DFT results

r²SCAN gives a VCrGeC(10-10) slab [P-3m1] (without spin polarization) a work function Φ of 4.21 eV.

r²SCAN predicts that Ti<sub>2</sub>NbSi [P4<sub>2</sub>/n] has a magnetic moment per atom of 0.00 μ_B/atom.

r²SCAN predicts that a neutral oxygen vacancy in La<sub>2</sub>InO<sub>2</sub> [I4/mmm] has a change in total supercell magnetisation on introducing a vacancy of 0.14 Bohr magnetons.

r²SCAN predicts that a Ca<sub>6</sub>Pt<sub>5</sub>(011) slab [Immm] has a surface formation energy of 0.88 J m⁻².

r2SCAN+U+rVV10 gives Zn<sub>2</sub>V<sub>4</sub>O<sub>9</sub> [P1] a maximum local magnetic moment of 1.41 Bohr magnetons, a μ<sub>0M</sub> of 0.47 T and an energy of the lowest non-ferromagnetic order relative to the ferromagnetic state of 5 meV per magnetic atom.

RPBE gives the (001) surface of Cu2Ag [I4/mmm] (remark: relaxed again to a volume 8% larger than its try's) a *CO adsorption energy ΔE from RPBE of -0.02 eV, a *COOH adsorption energy ΔE from RPBE of 0.36 eV and a difference in adsorption energies ΔΔE_ads(CO − COOH) at the RPBE level of -0.39 eV.

r²SCAN predicts that a Pd<sub>6</sub>BiSb(001) slab [Pmma] has a surface formation energy of 0.97 J m⁻².

DFT-LDA gives a Zr<sub>2</sub>Ge(101) slab [I4/mcm] a surface formation energy of 2.15 J m⁻².